Simulation summary

| compound | space group | case | functional | result |
|---|---|---|---|---|
| Si6Ge5C | Cm | +5.4% shear strain between [001] and [010] | DFT (r2SCAN) | mean nearest-neighbor separation 2.182 Å; shortest Si–neighbor distance in the first coordination shell 1.949 Å; d<sub>max</sub> from Si to its first coordination shell 2.370 Å |
| hexagonal S<sub>4</sub>TaW | P-6m2 | +1.6% uniaxial strain along [11-20], other dimensions held | PBE+D3(BJ) | mean nearest-neighbor separation 2.436 Å; shortest W–neighbor distance in the first coordination shell 2.421 Å; d<sub>max</sub> from W to its first coordination shell 2.432 Å |
| rhombohedral CdO<sub>6</sub>Ti<sub>2</sub>Zn | R3 | +1% biaxial strain in the (0001) plane, other dimensions held | DFT (PBEsol) | mean nearest-neighbor separation 1.937 Å; shortest Zn–neighbor distance in the first coordination shell 2.048 Å; d<sub>max</sub> from Zn to its first coordination shell 2.269 Å |
| hexagonal Ge<sub>6</sub>Mn<sub>6</sub>Sc | P6/mmm | +3% uniaxial strain along [1-100], other dimensions held | DFT (PBE) | mean nearest-neighbor separation 2.549 Å; shortest Ge–neighbor distance in the first coordination shell 2.512 Å; d<sub>max</sub> from Ge to its first coordination shell 2.743 Å |
| tetragonal EuGe<sub>2</sub>Zn<sub>2</sub> | I4/mmm | on the lattice of EuNi2Ge2 | DFT (PBE) | mean nearest-neighbor separation 2.563 Å; mean bond length between the Zn site and its 4 nearest neighbours 2.457 Å |
| Ta2MoCN2 | Amm2 | +3.6% shear strain between [001] and [100] | DFT (r2SCAN) | mean nearest-neighbor separation 2.052 Å; shortest Ta–neighbor distance in the first coordination shell 2.135 Å; d<sub>max</sub> from Ta to its first coordination shell 2.207 Å |
| orthorhombic PSbSnZn | I2<sub>1</sub>2<sub>1</sub>2<sub>1</sub> | on the lattice of ZnSnPAs | DFT (PBEsol) | mean nearest-neighbor separation 2.395 Å; mean bond length between the Sb site and its 4 nearest neighbours 2.606 Å |
| Mo<sub>6</sub>S<sub>8</sub>Sn Chevrel phase | - | +1.6% uniaxial strain along [0001], other dimensions held | DFT (PBEsol) | mean nearest-neighbor separation 2.426 Å; shortest Mo–neighbor distance in the first coordination shell 2.385 Å; d<sub>max</sub> from Mo to its first coordination shell 2.759 Å |